{"compound": "bare Mo(110)", "system": "surface Mo atom (bonded to 10 Mo, and to Cl of the adsorbate; level with the adsorbate-free surface's top heavy atom; one of 9 alike) beside reacted SnCl4 (split into Sn (on Mo) and 4 × Cl (on Mo)), coverage 0.89 per nm²", "method": "RPBE ΔSCF on r²SCAN+rVV10 geometries", "remark": "its lab check passed, but had no case like this; other products may be lower", "E_B(Mo 3d5/2) (E_F = 0, calibrated to one experimental line) [eV]": 227.71, "binding energy offset of the molybdenum 3d5/2 photoemission peak from the substrate's own peak [eV]": -0.18}